First-principles data

Within rev-vdW-DF2, the reaction Al(N(CH3)2)(Cp)* → Al(Cp)* + N(CH3)2* on Al-terminated D023-ZrAl3(110) is found to have a Al-N distance in the transition state (breaking bond) of 3.06 Å, a magnitude of the transition state's imaginary frequency (rigid slab) of 54 cm-1, a net Bader charge on the adsorbate in the transition state of -0.76 e and a zero-point correction to the forward barrier of -0.03 eV.